Calculated properties

5-layer stack of BN in Ab Ca Bc Cb Ba stacking, stacking order: bottom → top, anions: uppercase
functional: DFT-LDA
remark: not checked against measurements
V_2 − V_1 (mean electrostatic potential at each layer's atoms, layers numbered from the bottom): -131.3 mV
V_3 − V_2 (mean electrostatic potential at each layer's atoms, layers numbered from the bottom): -145.4 mV
V_4 − V_3 (mean electrostatic potential at each layer's atoms, layers numbered from the bottom): 0.1 mV
V_5 − V_4 (mean electrostatic potential at each layer's atoms, layers numbered from the bottom): 129.0 mV

5-layer stack of WS2 in AbA CaC BcB CbC BcB stacking, stacking order: bottom → top, anions: uppercase
functional: rev-vdW-DF2 with spin-orbit coupling
remark: not checked against measurements
V_2 − V_1 (mean electrostatic potential at each layer's atoms, layers numbered from the bottom): 68.5 mV
V_3 − V_2 (mean electrostatic potential at each layer's atoms, layers numbered from the bottom): 60.1 mV
V_4 − V_3 (mean electrostatic potential at each layer's atoms, layers numbered from the bottom): -0.3 mV
V_5 − V_4 (mean electrostatic potential at each layer's atoms, layers numbered from the bottom): -8.1 mV

5L-MoS2 in the AbA/CaC/AbA/CaC/AbA configuration, stacking order: bottom → top, anions: uppercase
functional: DFT-LDA
remark: not checked against measurements
V_2 − V_1 (mean electrostatic potential at each layer's atoms, layers numbered from the bottom): 94.9 mV
V_3 − V_2 (mean electrostatic potential at each layer's atoms, layers numbered from the bottom): -78.8 mV
V_4 − V_3 (mean electrostatic potential at each layer's atoms, layers numbered from the bottom): 78.8 mV
V_5 − V_4 (mean electrostatic potential at each layer's atoms, layers numbered from the bottom): -94.9 mV

6-layer WSe2 slab with the stacking sequence AbA BcB CaC AbA BcB CaC, stacking order: bottom → top, anions: uppercase
functional: HSE06 on r²SCAN+rVV10 geometries
remark: not checked against measurements
V_2 − V_1 (mean electrostatic potential at each layer's atoms, layers numbered from the bottom): -37.5 mV
V_3 − V_2 (mean electrostatic potential at each layer's atoms, layers numbered from the bottom): -46.2 mV
V_4 − V_3 (mean electrostatic potential at each layer's atoms, layers numbered from the bottom): -46.4 mV
V_5 − V_4 (mean electrostatic potential at each layer's atoms, layers numbered from the bottom): -46.6 mV
V_6 − V_5 (mean electrostatic potential at each layer's atoms, layers numbered from the bottom): -52.7 mV